{"formula": "β-Si3N4", "sg": "P63/m", "case": "B on Si's site next to O on N's site, charge 0, on the N site with 3 Si at 1.73 Å", "xc": "r²SCAN", "average partial charge from Bader analysis of 3 nitrogen atoms 2.0 Å away from the defect center [e]": -2.27, "Bader effective charge of an individual Si atom at a distance of 2.4 Å from the defect center [e]": 3.12, "Bader effective charge of an individual Si atom at a distance of 2.5 Å from the defect center [e]": 3.12, "Bader effective charge of an individual N atom at a distance of 2.9 Å from the defect center [e]": -2.31, "average partial charge from Bader analysis of 2 nitrogen atoms 3.1 Å away from the defect center [e]": -2.31, "Bader effective charge of an individual Si atom at a distance of 3.2 Å from the defect center [e]": 3.08}
{"formula": "tBuCOOH adsorbed on hydroxylated α-Al2O3(0001), with 15.3 bridging OH per nm²", "case": "coverage 0.73 per nm², intact", "xc": "HSE06-D3//r²SCAN+rVV10", "remark": "not checked against measurements", "E_ads (negative for stable adsorption) [eV]": -1.11}
{"formula": "the Σ9 (11 11 -1)/(-1-11)[1-10] asymmetric tilt grain boundary in fcc Ir", "xc": "PBEsol", "remark": "not checked against measurements", "interfacial work of separation [J/m²]": 4.51}
{"formula": "H/Si(001)-(2×1), H-covered everywhere but the reaction site", "case": "reaction Si3H8(g) → Si2H5* + SiH3* (dissociative adsorption) at neighbouring atoms of two dimers in one row (bare Ge and bare Ge), surface supercell of 2.36 nm²", "xc": "r²SCAN+rVV10", "remark": "not checked against measurements", "adsorption energy before reaction (negative if bound) [eV]": -0.54, "reaction energy relative to the separated reactants [eV]": -2.39}
{"formula": "Si(110) with a monolayer of H (one on each outermost Si atom)", "case": "etch step (*Si)(*SiH)2SiCl + HCl(g) → (*Si)(*SiH)SiCl2 + *SiH2 (HCl breaking the Si-Si chain bond), in-plane cell area of 1.25 nm²", "xc": "HSE06-D3(BJ)//r²SCAN+rVV10 with a CCSD(T) cluster correction", "remark": "r2SCAN+rVV10 missed its lab check on barriers", "activation energy from the adsorbed state [eV]": 2.29, "TS energy relative to isolated reactants [eV]": 2.11, "Ea,rev [eV]": 1.22}
{"formula": "gas-phase reaction Ir(C5Me5)(CO)2 → Ir(CO)2 + C5Me5", "xc": "a collision-limit estimate on CCSD(T)//PBE0-D3(BJ)", "remark": "not checked against measurements; spin-orbit coupling is treated only roughly", "log10(k∞,max/s⁻¹) at 200 °C": -24.1, "log10(k∞,max/s⁻¹) at 300 °C": -16.4, "log10(k∞,max/s⁻¹) at 400 °C": -11.0}
{"formula": "vacancy-compensated Mg-doped Pca2₁ Hf0.5Zr0.5O2, Mg on 3.12% of cation sites and vacancies on 1.56% of O sites", "case": "(111) epitaxial film, -3% biaxial strain, alloy modeled by one Zr16Hf15MgO63 SQS", "xc": "LDA", "remark": "not checked against measurements", "mean static k value at fixed strain": 22.4, "εzz^S (static, z along the film normal)": 23.9, "average ion-clamped dielectric constant ε∞": 5.27, "κ along the long axis a (static, fixed strain)": 18.7, "static relative permittivity εr along the b axis at constant strain": 22.8, "εc at fixed strain (static, polar axis)": 25.6}
{"formula": "an isolated pair of neutral Ag and Pt atoms", "case": "lowest electronic state found, relative to the separate atoms", "xc": "scalar-relativistic ωB97M-V", "remark": "not checked against measurements", "interaction potential at an internuclear distance of 0.4 Å [eV]": 8145.2, "interaction potential at an internuclear distance of 0.45 Å [eV]": 5651.6, "interaction potential at an internuclear distance of 0.5 Å [eV]": 4040.1, "interaction potential at an internuclear distance of 0.6 Å [eV]": 2215.7, "interaction potential at an internuclear distance of 0.7 Å [eV]": 1271.4, "interaction potential at an internuclear distance of 0.8 Å [eV]": 742.9}
{"formula": "Cu", "sg": "Fm-3m", "case": "Cr_Cu at the (111) extrinsic stacking fault", "xc": "r²SCAN", "QTAIM charge of Cr in the site adjacent to the fault plane [e]": 0.75, "distance between chromium and its closest atom, for Cr on the site nearest the fault plane [Å]": 2.56, "QTAIM charge of Cr at a site remote from the fault [e]": 0.75, "Cr nearest-neighbour distance far from the fault plane [Å]": 2.56, "relaxation volume at a bulk-like site far from the fault plane [Å3]": 3.9}
{"formula": "InGaZnO4", "sg": "P2/m", "case": "vacancy-Li pair (V_O–Li_Zn), ordered-cation cell, O site, neighbours 3 In + 1 Zn, d_avg = 2.12 Å, M = 0 μB (q = +1), M = 1 μB (q = 0), metastable at q = +1", "xc": "HSE06", "remark": "one charge is never the lowest (negative U); from an extrapolated curve; such values missed their lab check", "E(q = 0, Req of q = +1) − E(q = 0, Req of q = 0) [eV]": 0.85, "electron–phonon coupling strength (Huang–Rhys factor) in charge state 0, from the geometry of charge state +1": 34}
{"formula": "glassy In2O3", "case": "In atom (bonded to 6 O; 3.61 Å from the defect) at an O vacancy (charge +2; the missing O was bonded to 3 In; nearest metals In at 2.5 Å, In at 2.9 Å, In at 3.2 Å, In at 3.6 Å and In at 3.8 Å)", "xc": "r²SCAN", "remark": "not checked against measurements; a learned potential made the glass; includes a lasting rearrangement of the glass; without the cell's charged background, about 0.2 eV higher per unit of positive charge; with the core hole its sign may differ", "In 1s binding energy shift in the initial-state approximation, relative to the In mean in the pristine film [eV]": 0.13, "initial-state contribution to the In 1s binding energy shift, referenced to the same atom with no defect present [eV]": -0.04}
{"formula": "gas-phase dissociation Sb(vinyl)3 → Sb(vinyl)2 + C2H3", "xc": "CCSD(T)//ωB97X-D3(BJ)", "remark": "not checked against measurements", "energy required to break the bond at T = 0 K [eV]": 2.73}
{"formula": "scission of surface-bound Al(CH2CHCH2)Cl2 into surface-bound AlCl2 and CH2CHCH2 on the Al/Rh termination of RhAl(110)", "xc": "RPBE//rev-vdW-DF2", "forward activation barrier from the adsorbed reactant [eV]": 0.36, "ETS − E(gas-phase reactant) [eV]": -0.73}
{"formula": "8-formula-unit anatase TiO2 cell containing 2 Al_Ti and 1 oxygen vacancy (V_O)", "case": "lowest arrangement found, (101) film at -2% biaxial strain, space group P-1, the ideal anatase cell's axes, single domain at 0 K and fixed strain", "xc": "PBEsol", "remark": "the same calculation in r2SCAN+rVV10 missed its lab check; the anatase cell is partly reconstructed; functionals give different space groups; for one orientation of the dopants", "lowest principal static dielectric constant": 14.7, "middle eigenvalue of the static dielectric tensor": 20.0, "largest eigenvalue of the static dielectric tensor": 23.4}
{"formula": "thermal atomic layer deposition of molybdenum on Mo(110) from alternating pulses of MoBr4 and AlH3(N(CH3)3)", "case": "doses: 10 Pa for 2 s then 100 Pa for 10 s, with 5 s purges", "xc": "a mean-field microkinetic model on r²SCAN+rVV10//rev-vdW-DF2 (worse than guessing on published processes)", "remark": "this model missed its lab check; some by-products' volatility is assumed; saturation is unsure, as dense layers rebuild the surface; the cycles deposit an excess of the co-reactant's metal, with solid Mo3Al8 favoured; the co-reactant alone keeps depositing its own metal", "net Mo deposition per ALD cycle at 100 °C [atoms/nm²]": 0.00}
{"formula": "TiSi", "sg": "Pnma", "case": "freestanding nanowire (growth direction [010], diameter 0.85 nm), 14 atoms per unit cell, composition Ti7Si7", "xc": "r²SCAN", "remark": "magnetic here, unlike the bulk, perhaps spuriously", "largest atomic moment, m_max [μ_B]": 1.51, "algebraically smallest magnetic moment on any atom (largest moment defined as positive) [μ_B]": -0.04, "Σμ_i over all atoms in the 14-atom cell [μ_B]": 3.99}
{"formula": "[Cr(CH3N5)(OH)(H2O)4]2+ in water", "case": "octahedral, quartet, ligand bound by 1 ring N, protonated at ring N; ligand, in any protonation state: 5-aminotetrazolate", "xc": "B3LYP-D4/C-PCM with no outer waters", "highest harmonic frequency [cm⁻¹]": 3800}
{"formula": "zinc-blende ZnTe", "case": "Re at the Zn position", "xc": "HSE06", "highest stable charge state [e]": 1, "q_min (lowest stable charge state) [e]": -2}
{"formula": "Ru(0001) with no preadsorbed species", "case": "band of the Ru-O stretch of O bonded to Mo and Ru (one mode per cell) at the reacting site after the step MoOCl4 → MoOCl3* + Cl*, simulation cell of 1.0 nm²", "xc": "rev-vdW-DF2", "remark": "the product may have lower forms", "d_avg of the bonds involved in the stretching mode [Å]": 2.071}
{"formula": "baddeleyite-type HfO2", "case": "N at the O position, O site with Hf coordination number 3 and average bond distance 2.08 Å, supercell moment 1 μB for charge 0, 0 μB for charge -1, metastable atomic arrangement for charge -1", "xc": "HISS", "remark": "one charge is never the lowest (negative U); the host also self-traps holes; such values missed their lab check", "classical (Franck-Condon) emission energy for radiative hole capture at charge -1 [eV]": 1.58, "vertical photoionization energy for hole emission from charge state 0 [eV]": 4.13}
{"formula": "WOI* → WI* + O* on W(110)", "xc": "rev-vdW-DF2", "tungsten-oxygen distance in the activated complex (bond being broken) [Å]": 2.55, "TS imaginary mode frequency with a frozen slab (absolute value) [cm⁻¹]": 38, "net QTAIM charge on the adsorbate in the transition state [e]": -1.33, "ZPE correction to the forward barrier [eV]": -0.02}
{"formula": "4H-SiC(0001):OH (all top Si atoms singly terminated)", "case": "Cl atom (in Cl3Hf; bonded to Hf; one of 3 alike) of the adsorbed product of the step O-H* + HfCl4 → O-HfCl3* + HCl, adsorbate coverage of 1.02 per nm²", "xc": "r²SCAN ΔSCF on r²SCAN+rVV10 geometries", "remark": "its lab check passed, but had no case like this; an idealized termination; the product may have lower forms", "EB(Cl 2p3/2) (adsorbate-free surface E_vac = 0, calibrated to one experimental line) [eV]": 203.27}
{"formula": "the intermediate in the aqueous cleavage of the Si-H bond of Si(OH)2F-H by water", "case": "3 further explicit waters, in pure water, associative path; at this point: adduct", "xc": "ωB97M-V/SMD//B3LYP-D4", "Si–H(leaving group) Wiberg bond index": 0.82, "net atomic charge of the silicon centre from intrinsic atomic orbitals [e]": 1.68, "IAO atomic charge on the departing H atom [e]": -0.26}
{"formula": "2H-WSe2", "case": "tungsten–selenium divacancy (V_W–V_Se), 2H polytype, at the measured lattice, charge 0, atom: Se with 2 W at 2.49 to 2.50 Å and 1 Se at 3.14 Å, 2.6 Å from the defect", "xc": "r²SCAN", "ground-state Bader charge of Se [e]": -0.50, "defect-induced change in the Bader charge on selenium [e]": 0.04}
{"formula": "gaseous AlCl2", "case": "name: aluminium dichloride", "xc": "binary-encounter-Bethe (BEB) theory on Hartree-Fock orbitals with an ωB97M-V threshold", "remark": "not checked against measurements", "total electron-impact ionization cross section at 10 eV [Å²]": 0.189, "total electron-impact ionization cross section at 12 eV [Å²]": 0.471, "total electron-impact ionization cross section at 15 eV [Å²]": 1.55, "total electron-impact ionization cross section at 20 eV [Å²]": 3.98, "total electron-impact ionization cross section at 30 eV [Å²]": 6.89, "total electron-impact ionization cross section at 50 eV [Å²]": 8.95}
{"formula": "cation-anion co-doped m-Hf0.5Zr0.5O2 (P21/c), Al on 3.12% of cation sites, F on 1.56% of anion sites", "case": "cell and ions relaxed to zero stress, single Zr16Hf15AlO63F SQS cell", "xc": "HSE06 on r²SCAN+rVV10 geometries", "remark": "not checked against measurements", "E − E_Pca2_1 [meV per formula unit]": -64.6}
{"formula": "AlN", "sg": "P63mc", "case": "ordered alloy with gallium at a site fraction x = 1/2 on the aluminum sublattice, wurtzite phase, neutral P3m1 AlGaN2 cell with complete (0001) layers of Ga, sheared on the (10-10) plane in the [-12-10] direction, remaining stresses relaxed to zero", "xc": "r²SCAN", "remark": "not checked against measurements; earlier instabilities weren't tested", "ideal shear strength (first maximum of the true stress) [GPa]": 20.6, "shear strain (engineering) at peak stress [%]": 24.5, "change in ideal shear strength relative to the pure host [%]": 3.3}
{"formula": "YCo2B2", "sg": "I4/mmm", "case": "r2SCAN-relaxed structure", "xc": "HSE06 + Boltzmann transport with a constant relaxation time", "remark": "the same calculation in r2SCAN missed its lab check on Hall coefficients for a constant mean free path", "low-field ordinary Hall constant at 295 K for a field applied along the a direction (positive if hole-like) [×10⁻¹⁰ m³/C]": 2.11, "ordinary Hall coefficient R0 in the low-field limit (T = 295 K, H ∥ c, negative for electrons) [×10⁻¹⁰ m³/C]": 1.74, "directionally averaged low-field Hall coefficient R0 at T = 295 K [×10⁻¹⁰ m³/C]": 1.99}
{"formula": "In-Ga-Zn oxide (amorphous, 1:3:2 metal atomic ratio)", "case": "O atom (bonded to 2 Ga and 2 Zn; 2.93 Å from the defect) at an O vacancy holding one H (charge +1; as H on metal; the missing O was bonded to 1 In, 1 Ga and 2 Zn; nearest metals Ga at 1.7 Å, Zn at 2.1 Å, Zn at 2.3 Å, In at 2.8 Å and Ga at 3.5 Å)", "xc": "r²SCAN", "remark": "not checked against measurements; a learned potential made the glass; without the cell's charged background, about 0.2 eV higher per unit of positive charge; with the core hole its sign may differ", "O 1s binding energy shift in the initial-state approximation, relative to the O mean in the pristine film [eV]": 0.95, "initial-state contribution to the O 1s binding energy shift, referenced to the same atom with no defect present [eV]": 0.01}
{"formula": "the reaction cyclo[CCH2CH2CHCHCH2CH2CH]* + O* → cyclo[CCH2CH2CHCHCHCH2CH]* + OH* on Rh(211)", "xc": "optB88-vdW//rev-vdW-DF2", "remark": "the same calculation in rev-vdW-DF2 missed its lab check; a lower path, on which other bonds change too, may exist", "activation energy relative to the separately adsorbed reactants [eV]": 1.54}
{"formula": "clean TiN(100)", "case": "O atom (in ClMoO2; bonded to Mo, and to Ti of the surface; one of 2 alike) of the adsorbed product of the step MoO2Cl2 → MoO2Cl* + Cl*, adsorbate coverage of 0.86 per nm²", "xc": "r²SCAN+rVV10", "remark": "the product may have lower forms", "bond length d(O-Mo) [Å]": 1.87, "oxygen–titanium bond distance to the surface [Å]": 1.89, "z coordinate relative to the highest non-hydrogen atom of the slab without adsorbate [Å]": 2.1}
{"formula": "a-TiO2 with a surface OH coverage of 4.1 per nm²", "case": "reaction O-H* + Ru(chd)(CO)3 → O-Ru(CO)3(chd·H)* (Ru(chd)(CO)3 = tricarbonyl(1,3-cyclohexadiene)ruthenium), 1.46 nm² supercell, gas pressure 10 Pa", "xc": "transition-state theory on ωB97M-V//r²SCAN+rVV10", "remark": "r2SCAN+rVV10 missed its lab check on sticking probabilities; one patch of a glass that a learned potential made; the product can fall back, so it assumes a further step that takes 1 s", "log10 of the net turnover frequency in s⁻¹ at 150 °C, neglecting competing reactions": -4.7, "log10 of the net turnover frequency in s⁻¹ at 250 °C, neglecting competing reactions": -6.8, "log10 of the net turnover frequency in s⁻¹ at 350 °C, neglecting competing reactions": -8.2, "log10 of the net turnover frequency in s⁻¹ at 450 °C, neglecting competing reactions": -9.2}